RPBE on r2SCAN geometries gives 1/2[1-11](110) slip in MoSi2 (I4/mmm, no. 139) (between atomic planes 2.28 Å apart, under 2% compressive biaxial strain in the plane) (remark: not checked against measurements) an unstable SFE with both in-plane and out-of-plane relaxation of 2034 mJ/m².

r2SCAN gives 1/3[-12-10](10-10) slip in InN (P63mc, no. 186) (between atomic planes 2.05 Å apart, with 10×10²⁰ free electrons per cm³) (remark: not checked against measurements) a γus (normal relaxation only) of 1471 mJ/m², a fractional slip displacement at the energy maximum, relaxed only along the plane normal of 0.5 and an ideal shear strength (atoms relaxed only normal to the slip plane) of 13.61 GPa.

r2SCAN gives 1/2[1-11](110) slip in Mo (Im-3m, no. 229) (under 3% tensile strain along the plane's normal, counting the work against that constant stress) (remark: not checked against measurements) a γus (normal relaxation only) of 1327 mJ/m², a fractional slip displacement at the energy maximum, relaxed only along the plane normal of 0.5 and an ideal shear strength (atoms relaxed only normal to the slip plane) of 16.12 GPa.

HSE06 on r2SCAN geometries gives 1/6[11-2](111) slip in GaP (F-43m, no. 216) (in the glide set, under 3% tensile strain along the plane's normal, counting the work against that constant stress) (remark: not checked against measurements) a γus (normal relaxation only) of 1331 mJ/m² and a GSFE at full slip (normal relaxation only) of 23.7 mJ/m².

PBEsol on r2SCAN geometries gives slip by 1/3[-12-10] on (10-10) in AlN (P63mc) (between atomic planes 1.79 Å apart, with 10×10²⁰ free holes per cm³) (remark: not checked against measurements) a γus (normal relaxation only) of 2417 mJ/m².

r2SCAN gives 1/6[11-2](111) slip in Ir (Fm-3m, no. 225) (under 2% compressive biaxial strain in the plane) (remark: not checked against measurements) a γus (normal relaxation only) of 718 mJ/m², a fractional slip displacement at the energy maximum, relaxed only along the plane normal of 0.6, an ideal shear strength (atoms relaxed only normal to the slip plane) of 13.04 GPa and a GSFE at full slip (normal relaxation only) of 452 mJ/m².

r2SCAN gives slip along [001] on the (100) plane of Ga2O3 (C2/m, no. 12) (between atomic planes 1.82 Å apart, axes b < c < a) (remark: not checked against measurements) a γus (normal relaxation only) of 1535 mJ/m², a fractional slip displacement at the energy maximum, relaxed only along the plane normal of 0.72 and an ideal shear strength (atoms relaxed only normal to the slip plane) of 22.18 GPa.

HSE06 on r2SCAN geometries gives 1/6[11-2](111) slip in BN (F-43m, no. 216) (in the glide set, under 3% compressive strain along the plane's normal, counting the work against that constant stress) (remark: not checked against measurements) a γus (normal relaxation only) of 3954 mJ/m² and a GSFE at full slip (normal relaxation only) of 340 mJ/m².